Calculated properties

## PtSnS2Te2 (Imm2)
PET-OMAD-S (machine-learned potential) results
remark: without LO-TO splitting
highest Γ-point phonon frequency: 284 cm^-1

## NbTaTi (P3m1)
MACE-MPA-0 (machine-learned potential) results
remark: without LO-TO splitting
highest Γ-point phonon frequency: 163 cm^-1

## AlInO3 (R3c), (10-10) in-plane biaxial strain of -3%
GGA-PBEsol results
remark: without LO-TO splitting
highest Γ-point phonon frequency: 724 cm^-1

## Sn4ZnCa (Immm)
PET-OMat-S (machine-learned potential) results
remark: without LO-TO splitting
highest Γ-point phonon frequency: 151 cm^-1

## ZnPt3Sr2Ge4 (P-4m2)
SevenNet-l3i5 (machine-learned potential) results
remark: without LO-TO splitting
highest Γ-point phonon frequency: 186 cm^-1

## Pd5Mn (Amm2)
PET-OMat-S (machine-learned potential) results
remark: without LO-TO splitting
highest Γ-point phonon frequency: 211 cm^-1

## UCa2Sb2O10 (C2/m)
SevenNet-0 (machine-learned potential) results
remark: without LO-TO splitting
highest Γ-point phonon frequency: 913 cm^-1

## SnC2Si13 (P-42m)
GFN1-xTB (tight binding) results
remark: without LO-TO splitting
highest Γ-point phonon frequency: 504 cm^-1

## Ag6NiCo (Cmmm)
EAM (force field) results
remark: without LO-TO splitting
highest Γ-point phonon frequency: 220 cm^-1

## W3Ta2Nb3 (Immm)
PET-MAD-S 1.6 (machine-learned potential) results
remark: without LO-TO splitting
highest Γ-point phonon frequency: 193 cm^-1

## Fe6In2N (Fm-3m)
MACE-MPA-0 (machine-learned potential) results
remark: without LO-TO splitting
highest Γ-point phonon frequency: 357 cm^-1

## C10H2CuF12O4 (P-1), at p = 2 GPa
r²SCAN+D3(BJ) results
remark: without LO-TO splitting
highest Γ-point phonon frequency: 3306 cm^-1

## Ni4LaCaAs4 (P4/mmm)
GGA-PBEsol results
remark: without LO-TO splitting
highest Γ-point phonon frequency: 251 cm^-1

## Hg3Mg2Te5 (I-4m2)
GGA-PBEsol results
remark: without LO-TO splitting
highest Γ-point phonon frequency: 269 cm^-1

## BaSiSe3 (C2/m)
PET-OMat-S (machine-learned potential) results
remark: without LO-TO splitting
highest Γ-point phonon frequency: 452 cm^-1

## Co2IrRu3W2 (Pmm2)
SevenNet-0 (machine-learned potential) results
remark: without LO-TO splitting
highest Γ-point phonon frequency: 200 cm^-1